First-principles data

An ordered monolayer of the phosphonic acid C11H26NO3P (R-PO(OH)2 → RPO3H* + ½ H2, R = 11-aminoundecyl) on bare Co(0001) (3.17 molecules per nm², 1 per cell) was studied in BEEF-vdW on rev-vdW-DF2 geometries (remark: not checked against measurements; uncertain by about 0.2 μB), where its change in the ferromagnetic slab's spin moment on coating equals 0.1 μB per molecule. An ordered monolayer of the amine C8H19N (R-NH2 → RNH2*, R = octyl) on clean nickel (111) surface (coverage 4.81 molecules nm⁻², 1 per surface cell) was studied in r²SCAN+rVV10 on rev-vdW-DF2 geometries (remark: not checked against measurements; uncertain by about 0.2 μB), where its change in the ferromagnetic slab's spin moment on coating equals -0.3 μB per molecule.